Ba2Mg4CoPt (Amm2) (Amm2 order with 44% unlike pairs) was studied in hybrid DFT (HSE06) (remark: doubtful: it includes the strain energy of another functional's geometry), where its ΔE relative to the Amm2 ordered structure (67% unlike pairs) equals 2.532 meV atom⁻¹.
Mg4La2AuAg (Pm, monoclinic) was studied in WC (remark: doubtful: it includes the strain energy of another functional's geometry), where its ΔE relative to the Amm2 ordered structure (67% unlike pairs) equals -0.786 meV atom⁻¹.